Calculated properties

* PbGa4Ca5 (space group No. 123): DFT-HSE06 computed band-gap energy 0.00 eV
* Si7Ge2Sn5 (space group R3m), at 3 GPa: GW (G₀W₀@r²SCAN) computed band-gap energy 0.61 eV
* TaNbO4 (space group R3m): rVV10 computed band-gap energy 0.00 eV
* full-Heusler SnNi2Lu, in the UNi2Sn lattice: DFT-PBEsol computed band-gap energy 0.00 eV
* Zn2Hg2S3Te (space group No. 160), -0.5% equibiaxial strain in (11-20): WC computed band-gap energy 0.00 eV
* Sr3MgO4 (space group Pm-3m): DD-r²SCANH+SOC computed band-gap energy 4.94 eV
* AlNiFeTi (space group No. 216): DFT-HSE06 (remark: doubtful) computed band-gap energy 0.00 eV
* TiPtGeSi (space group No. 99): M06-SX computed band-gap energy 0.00 eV